the reaction IrCp(CO)2* → Ir(CO)2* + (Cp)* on Ir(100) by rev-vdW-DF2 (remark: it probably has a faster way to split) → Ir-C distance in the transition state (breaking bond) 3.46 Å, magnitude of the transition state's imaginary frequency (rigid slab) 31 cm-1, net Bader charge on the adsorbate in the transition state -0.33 e, zero-point correction to the forward barrier -0.01 eV